We ran r2SCAN+rVV10 on a random alloy of Bi1.5Fe0.5S3 in P1 (remark: The cell didn't keep the structure that is given, since its atoms moved up to 1.2 Å from their sites, so its values are those of a distorted form) and found that its volume is 25.6 Å³ per atom.
We ran r2SCAN on TaU3C4 in P2/c, No. 13 and found that its volume is 14.1 Å³ per atom.